| crystal | symmetry | system | theory | remark | result |
|---|---|---|---|---|---|
| In8P3As2Sb3 | Cm | neutral Sb vacancy (site 3 of 3), 48-atom cell | DFT (PBEsol) | doubtful | net μ_spin per cell 0.096 μB; highest spin moment of any atom 0.011 μB |
| AsOF | P21/c | P substituting for O, 25% P | DFT-LDA | - | computed energy gap between occupied and unoccupied states 0.000 eV |
| MgPd5Zn2 | I4/mmm | - | HSE06 hybrid DFT | doubtful: it includes the strain energy of another functional's geometry | E_form -0.72 eV atom⁻¹ |
| baddeleyite (O2Zr) | - | Si-for-O substitution (SiO) (3-fold site), 1-in-16 replacement | DFT (PBEsol) | - | ΔE_sub 8.89 eV |
| Al7As4GaSb4 | R3m | neutral As vacancy (VAs) (site 1 of 4), vs. pure elements, 48 atoms/cell | DFT-LDA | doubtful: it includes the strain energy of another functional's geometry | ΔEf 4.07 eV |
| Mo3Si2V3(10-10) | R32 | d_slab = 5.8 Å | HSE06 hybrid DFT | doubtful: it includes the strain energy of another functional's geometry | surface energy σ 3.08 J m⁻² |
| AlSr | P63/mmc | - | HSE06 hybrid DFT | - | DOS near EF (about ±0.2 eV) 0.421 states/eV per atom |
| Al5P2Sb3(11-20) | R3m | d_slab = 4.2 Å | PET-OMat-S+D3(BJ) (machine-learned potential) | - | surface energy σ 0.66 J m⁻² |
| monoclinic Pt3Si | - | Au-for-Pt substitution (AuPt) (site 1 of 3), 1-in-24 replacement | HISS | - | DOS near EF (about ±0.4 eV) 0.192 states/eV per atom |
| Li2FeBr4 | Cmmm | In substituting for Fe, 1 in 4 | DFT (PBEsol) | - | net μ_spin per cell 11 μB; highest spin moment of any atom 3.384 μB |
| Al5GaLa2 | Amm2 | - | DFT (PBEsol) | - | E_form -0.48 eV atom⁻¹ |
| Al3Ga4InN8 | Pm | neutral Ga vacancy (VGa) (site 4 of 4), 64-atom supercell | HSE06 hybrid DFT | - | avg. 1NN radial relaxation around the defect (+ outward, − inward) 0.187 Å; largest host-atom relaxation distance 0.267 Å |